Ru(tmm)(CO)3 adsorbed on Al-terminated RuAl(100) precovered with 22.3 Ru per nm², 1.61 nm² cell, tmm: trimethylenemethane | rev-vdW-DF2 (remark: an adsorbed state may be short-lived; it may split as it lands; the search may have missed a lower arrangement of the layer) | longest intra-adsorbate Ru-C bond length 2.20 Å | longest intra-adsorbate C-O bond length 1.22 Å